PBEsol+D3 gives a Li2AuSn2(001) slab (I4_1/amd) (19.6 Å slab) (remark: doubtful) an electronic density of states near the Fermi level (within about 0.2 eV) of 0.371 states/eV per atom. r2SCAN+D3(BJ)-ATM predicts that a ScTaGa(001) slab (P4/nmm) (14.9 Å slab) has a surface formation energy of 1.16 J m⁻².